Simulation summary

Calculations on HfThSi2O8 (space group I-4m2) with r²SCAN yield a K0 of 202 GPa.
Calculations on Ga2Al3N3P2 (space group R3m) with SevenNet-0 (machine-learned potential) yield a K0 of 85 GPa.